Simulation summary

* Rb2TiBr4Cl2 in I4/mmm: PET-OMat-S (machine-learned potential) formation energy -1.8 eV/atom
* LuZn2SbSO5 in P1: r2SCAN mean electron effective mass 0.28 m_e